Calculated properties

Calculations on the complex formed by a Ge substitutional on Si and an O vacancy in alpha-quartz SiO₂ in P3₂21 (net spin 1 μB at charge +1 and 0 μB at charge 0, in a metastable form at charge +1) with HSE06 hybrid DFT (remark: one charge is never the lowest (negative U)) yield a transition level above valence band (+1/0) of 1.06 eV and a transition level below conduction band (+1/0) of 6.76 eV. With DD-PBE0 on r2SCAN geometries, we obtain for an extra Au atom in amorphous InGaZnO4 (mean over cells' lowest sites) (remark: not checked against measurements; a learned potential made the glass) a transition level above valence band (+3/+1) of 1.42 eV. With rev-vdW-DF2, we obtain for the adjacent Nb_W–F_Se complex in free-standing monolayer 2H-WSe₂ (remark: such values missed their lab check) a transition level above valence band (0/-1) of 1.65 eV, a transition level below conduction band (0/-1) of -0.05 eV and a transition level relative to the vacuum level (0/-1) of -3.67 eV. Calculations on Cd on W's site in free-standing monolayer 2H-WS2 with r2SCAN+rVV10+SOC (remark: such values missed their lab check) yield a transition level above valence band (-1/-2) of 2.02 eV, a transition level below conduction band (-1/-2) of -0.31 eV and a transition level relative to the vacuum level (-1/-2) of -3.71 eV. Calculations on the complex formed by a Nb substitutional on Hf and a Sr substitutional on Hf in baddeleyite-type HfO₂ (in its lowest form at each charge) with DD-r2SCAN (remark: not checked against measurements) yield a transition level above valence band (-1/-2) of 4.66 eV, a pressure coefficient of the transition level's height above the valence band (-1/-2) of 20 meV/GPa and a pressure coefficient of the transition level's depth below the conduction band (-1/-2) of -12 meV/GPa. Calculations on a Gd substitutional on B in zinc-blende BP in F4̄3m with G0W0 from r2SCAN + r2SCAN relaxation energies (remark: not converged with the cell's size; not checked against measurements; 4f levels left out) yield a transition level above valence band (+1/0) of 0.48 eV. Calculations on an Ir substitutional on Ti in cubic perovskite SrTiO₃ with G0W0 from r2SCAN + r2SCAN relaxation energies (remark: spin-orbit coupling matters here, and is left out; less sure for a partly filled d or f shell; a charge may not be stable; the host's gap is unsure; not converged with the cell's size; not checked against measurements) yield a transition level above valence band (0/-1) of 1.79 eV. Calculations on the complex formed by a Ca substitutional on Al and a Hf substitutional on Al in alpha-Al₂O₃ in R3̄c (in its lowest form at each charge) with r2SCAN meta-GGA (remark: not checked against measurements) yield a transition level above valence band (0/-1) of 6.32 eV, a pressure coefficient of the transition level's height above the valence band (0/-1) of 14 meV/GPa and a pressure coefficient of the transition level's depth below the conduction band (0/-1) of 36 meV/GPa. With r2SCAN with HSE06 band edges + a polaron self-interaction correction, we obtain for interstitial P in Al8SbAs7 in F-43m (an ordered alloy) (remark: a lower state may be missing; may be too deep; a charge may not be stable) a transition level above valence band (+1/0) of 0.82 eV, a transition level below conduction band (+1/0) of 0.84 eV, a transition level above valence band (0/-1) of 0.90 eV and a transition level below conduction band (0/-1) of 0.75 eV. Calculations on a Mo interstitial defect in stibnite Sb₂S₃ with r2SCAN+rVV10 with HSE06 band edges (remark: a lower state may be missing; less sure for a partly filled d or f shell) yield a transition level above valence band (+4/+3) of 0.55 eV, a transition level below conduction band (+4/+3) of 1.28 eV, a transition level above valence band (-1/-2) of 1.25 eV, a transition level below conduction band (-1/-2) of 0.57 eV, a transition level above valence band (-2/-3) of 1.50 eV and a transition level below conduction band (-2/-3) of 0.33 eV. Calculations on substitutional Zr in diamond (C) (in its lowest form at each charge) with HSE06 hybrid DFT yield a transition level above valence band (+1/0) of 0.47 eV, a pressure coefficient of the transition level's height above the valence band (+1/0) of 1 meV/GPa and a pressure coefficient of the transition level's depth below the conduction band (+1/0) of 4 meV/GPa. With DD-r2SCAN, we obtain for an O-on-N antisite in sinoite (Si₂N₂O) (net spin 1 μB at charge -2 and 0 μB at charge -3) (remark: one charge is never the lowest (negative U)) a transition level above valence band (-2/-3) of 7.02 eV and a transition level below conduction band (-2/-3) of 1.02 eV. With HISS, we obtain for Tc on Si's site in beta-Si3N4 in P63/m (net spin 1 μB at charge -2 and 0 μB at charge -3, in a metastable form at charge -3) (remark: one charge is never the lowest (negative U); this method missed its lab check) a transition level above valence band (-2/-3) of 6.47 eV and a transition level below conduction band (-2/-3) of 0.16 eV. Calculations on Ta on Si's site in HfSiO4 in I41/amd with r2SCAN with HSE06 band edges (remark: spin-orbit coupling matters here, and is left out; less sure for a partly filled d or f shell; an unsure finite-size correction; the carriers may be the host's own; a charge may not be stable; the host's gap may be too narrow; this method missed its lab check) yield a transition level above valence band (-4/-5) of 6.92 eV and a transition level below conduction band (-4/-5) of 0.32 eV. Calculations on the complex formed by a Ti substitutional on Al and a H interstitial defect in wurtzite AlN (net spin 0 μB at charge +2 and 1 μB at charge +1, in a metastable form at charge +1) with r2SCAN meta-GGA (remark: one charge is never the lowest (negative U); the pair isn't bound at some charges; this method missed its lab check) yield a transition level above valence band (+2/+1) of 2.73 eV and a transition level below conduction band (+2/+1) of 2.17 eV. With r2SCAN meta-GGA, we obtain for the complex formed by an Al substitutional on Si and a Cl substitutional on C in 4H-SiC in P6₃mc (in its lowest form at each charge) (remark: its two charges lie on unlike sites or axes; not checked against measurements) a transition level above valence band (+2/+1) of 1.64 eV, a pressure coefficient of the transition level's height above the valence band (+2/+1) of 7 meV/GPa and a pressure coefficient of the transition level's depth below the conduction band (+2/+1) of -5 meV/GPa. With DD-RSH-CAM, we obtain for a Ca substitutional on Al in cubic InAl₃As₄ in P4̄3m (an ordered alloy) (remark: not converged with the cell's size; this method missed its lab check) a transition level above valence band (0/-1) of 0.31 eV and a transition level below conduction band (0/-1) of 1.94 eV. With DD-r2SCAN, we obtain for Ru on Ge's site in rutile GeO2 in P42/mnm (net spin 2 μB at charge 0 and 1 μB at charge -1) a transition level above valence band (0/-1) of 3.46 eV and a transition level below conduction band (0/-1) of 1.54 eV. Calculations on the complex formed by substitutional Ge and substitutional S in diamond cubic Si in Fd3̄m (net spin 0 μB at charge +2 and 1 μB at charge +1) with r2SCAN meta-GGA (remark: this method missed its lab check) yield a transition level above valence band (+2/+1) of 0.21 eV and a transition level below conduction band (+2/+1) of 0.56 eV. Calculations on interstitial W in MgAl2O4 spinel in Fd-3m with HSE06 hybrid DFT (remark: a lower state may be missing; the guest may have taken a host atom's site; spin-orbit coupling matters here, and is left out; less sure for a partly filled d or f shell; an unsure finite-size correction; the host's gap may be too narrow; this method missed its lab check) yield a transition level above valence band (+6/+5) of 0.88 eV and a transition level below conduction band (+6/+5) of 6.30 eV. With r2SCAN with HSE06 band edges, we obtain for a Ti interstitial defect in cubic Sc₂O₃ (remark: a lower state may be missing; less sure for a partly filled d or f shell; a charge may not be stable; the host's gap may be too narrow) a transition level above valence band (-1/-2) of 5.54 eV and a transition level below conduction band (-1/-2) of 0.16 eV. With HSE06 hybrid DFT, we obtain for N on O's site in ZnInGaO4 in R3m (on the 3a site with 3 Ga neighbours at a mean 1.91 Å) (remark: not converged with the cell's size; a charge may not be stable; the host's gap may be too narrow; not checked against measurements) a transition level above valence band (+1/0) of 0.09 eV. Calculations on a Nb substitutional on Zr in monoclinic ZrO₂ (net spin 0 μB at charge +1 and 1 μB at charge 0) with HISS (remark: this method missed its lab check) yield a transition level above valence band (+1/0) of 4.19 eV and a transition level below conduction band (+1/0) of 1.95 eV. With G0W0 from r2SCAN + r2SCAN relaxation energies, we obtain for a B interstitial defect in zinc-blende ZnS (remark: a lower state may be missing; the host's gap may be too narrow; not converged with the cell's size; not checked against measurements) a transition level above valence band (+1/0) of 2.46 eV and a transition level above valence band (0/-1) of 3.16 eV. With HSE06 hybrid DFT, we obtain for a Hf substitutional on Mg in cubic MgZn₇Se₈ in F4̄3m (an ordered alloy) (remark: spin-orbit coupling matters here, and is left out; less sure for a partly filled d or f shell; the host's gap may be too narrow) a transition level above valence band (+2/+1) of 1.82 eV and a transition level below conduction band (+2/+1) of 0.67 eV. With PBEsol on r2SCAN geometries, we obtain for an extra iridium atom in a bond-switched, ordinary-density glassy SiO₂ model (mean over cells' lowest sites) (remark: not checked against measurements; the glass is a bond-switching model) a transition level above valence band (+2/+1) of 0.80 eV, a transition level above valence band (+1/0) of 2.14 eV and a transition level above valence band (0/-1) of 3.47 eV. With HSE06 hybrid DFT, we obtain for Be on B's site next to a vacancy of B in BN in F-43m (in its lowest form at each charge) (remark: the pair may not be bound; not checked against measurements) a transition level above valence band (-1/-2) of 2.76 eV, a pressure coefficient of the transition level's height above the valence band (-1/-2) of 4 meV/GPa and a pressure coefficient of the transition level's depth below the conduction band (-1/-2) of -1 meV/GPa. Calculations on a Pt interstitial defect in HfZrO₄ in Cmmm with r2SCAN with HSE06 band edges (remark: a lower state may be missing; spin-orbit coupling matters here, and is left out; less sure for a partly filled d or f shell; the host's gap may be too narrow) yield a transition level above valence band (+2/0) of 2.77 eV, a transition level below conduction band (+2/0) of 2.53 eV, a transition level above valence band (0/-2) of 4.04 eV and a transition level below conduction band (0/-2) of 1.26 eV. With DD-RSH-CAM, we obtain for a Ti interstitial defect in cubic Dy₂O₃ in Ia3̄ (remark: a lower state may be missing; less sure for a partly filled d or f shell; the host's gap may be too wide; this method missed its lab check) a transition level above valence band (+1/0) of 5.80 eV, a transition level below conduction band (+1/0) of 0.92 eV, a transition level above valence band (0/-2) of 6.40 eV and a transition level below conduction band (0/-2) of 0.33 eV. Calculations on a Cl substitutional on P in cubic GaP (net spin 0 μB at charge +2 and 1 μB at charge +1) with DD-r2SCAN (remark: one charge is never the lowest (negative U)) yield a transition level above valence band (+2/+1) of 1.66 eV and a transition level below conduction band (+2/+1) of 0.69 eV. Calculations on the complex formed by a S substitutional on As and a Ga vacancy in CuAu-type InGaAs₂ (an ordered alloy, in its lowest form at each charge) with r2SCAN meta-GGA (remark: not checked against measurements) yield a transition level above valence band (-1/-2) of 0.21 eV, a pressure coefficient of the transition level's height above the valence band (-1/-2) of -2 meV/GPa and a pressure coefficient of the transition level's depth below the conduction band (-1/-2) of 98 meV/GPa. With r2SCAN with HSE06 band edges, we obtain for a Mn interstitial defect in Aurivillius-phase SrBi₂Ta₂O₉ in Cmc2₁ (remark: a lower state may be missing; less sure for a partly filled d or f shell; the host's gap is unsure) a transition level above valence band (+5/+4) of 0.97 eV, a transition level below conduction band (+5/+4) of 2.80 eV, a transition level above valence band (+4/+3) of 1.72 eV, a transition level below conduction band (+4/+3) of 2.05 eV, a transition level above valence band (+3/+2) of 2.65 eV and a transition level below conduction band (+3/+2) of 1.11 eV.